Calculated properties

compound	symmetry	functional	largest shear thickness coupling k2 [%]	largest clamped film e31f [C/m²]	largest harvesting figure [GPa]
Na4BeAlSi4O12Cl	I-4	r2SCAN	2.2	0.21	1.1
CsBrO₃	R3m, no. 160	r2SCAN	9.1	0.19	0.64